compound, system, theory, remark, mean Bader charge on Ce atoms [e], mean Bader charge on Hf atoms [e], mean Bader charge on Zr atoms [e], mean Bader charge on O atoms [e]
P42/nmc tetragonal Hf0.5Zr0.5O2 containing 6.25% cerium on the metal sites, "film constrained in plane to the (111) net of the polar phase, biaxially strained by +3%, own lowest-energy orientation, alloy modeled by one Hf15Zr15Ce2O64 SQS", r2SCAN+rVV10, "the tetragonal cell is distorted, and is tetragonal only on average", 2.42, 2.73, 2.69, -1.35